At the GFN1-xTB (tight binding) level, Ga3AlN4 (space group R-3m) (+1.5% biaxial strain in the (0001) plane) shows a total energy per atom referenced to zero strain of 3.349 meV per atom and an average in-plane stress (tensile positive) of 3.216 GPa.
At the SevenNet-l3i5 (machine-learned potential) level, PbSi (space group P63/mmc, #194) shows an average volume per atom of 27.1 Å^3/atom.
At the PBE+D3(BJ) level, S3SeW2 (space group P-6m2, #187) (P-6m2 atomic arrangement with 20% mixed pairs) shows a calculated energy gap of 0.53 eV.
At the PBEsol level, IrO8TaTi2 (space group Pmmm, #47) shows a calculated energy gap of 0.00 eV.